Computed values

wurtzite GaN (P63mc), Li on Ga's site next to interstitial H, charge 0, spin 1/2, about Cs symmetry, nucleus: Ga with 4 N at 1.93 to 1.98 Å and 1 Li at 2.69 Å, 1.98 Å from the atom with the most spin | hybrid DFT (HSE06) | quadrupole coupling eQVzz/h of ⁶⁹Ga 21.6 MHz | field-gradient asymmetry η 0.05 | net spin on the atom (in its Voronoi cell) -0.004 electrons | net s spin on the atom (in its PAW sphere) -0.005 electrons | net p spin on the atom (in its PAW sphere) -0.009 electrons | net d spin on the atom (in its PAW sphere) 0.010 electrons
β-Ga2O3 (C2/m), Li on Ga's site next to Li on Ga's site, charge -1, spin 1/2, on the Ga site with 4 O at a mean 1.84 Å and the Ga site with 4 O at a mean 1.84 Å, about C2 symmetry, nucleus: Ga with 6 O at 1.94 to 2.10 Å, 1.94 Å from the atom with the most spin, mean of 2 alike | DD-PBE0 on HSE06 geometries | quadrupole coupling eQVzz/h of ⁶⁹Ga 13.8 MHz | net spin on the atom (in its Voronoi cell) -0.003 electrons